Computed values

PBEsol gives Hf2TlC MAX phase a density of states within about 0.2 eV of the Fermi level of 0.250 states/eV per atom. r2SCAN gives ZrMnO4 in P2_1/c, no. 14 (on the lattice of TiMnO4) a calculated smallest direct gap of 1.619 eV. vdW-DF-C09 gives ordered Cs0.5K1.5S in I-42d, no. 122 (remark: doubtful: it includes the strain energy of another functional's geometry) a formation energy of -1.31 eV per atom. SevenNet-0 (machine-learned potential) predicts that Ir4Au5Ni in P4/mmm has a volume of 15.7 Å³ per atom. PET-OMAD-S+D3(BJ) (machine-learned potential) predicts that K2MgI4 in Cmmm has a formation energy of -1.56 eV per atom. optB86b-vdW predicts that Sr2Cr2O5 in Pmmm, no. 47 (no spin) (remark: doubtful: it includes the strain energy of another functional's geometry) has an energy relative to the ferromagnetic start of 204.7 meV per Cr atom. PET-OMAD-S (machine-learned potential) predicts that BaBiAlS4 in C2/m, no. 12 has a volume of 27.6 Å³ per atom. PBEsol predicts that Mg2NiCd in Fm-3m (remark: without LO-TO splitting) has a highest zone-center phonon of 264 cm⁻¹.